Simulation summary

Formula & Symmetry & Case & Theory & Result & experimental value \\
\hline
corundum-type indium sesquioxide & - & (0001) surface, 14.8 Å thick & PBE0@PBE & electron affinity (EA) 4.74 eV & In2O3 (Ia-3): electron affinity = 4.5 eV \\
trigonal Zn$_{2}$CaSb$_{2}$ & No. 164 & Cu atom occupying a Zn lattice site (Cu$_{\mathrm{Zn}}$), 1-in-12 replacement & r2SCAN & energy of substitution 0.52 eV & - \\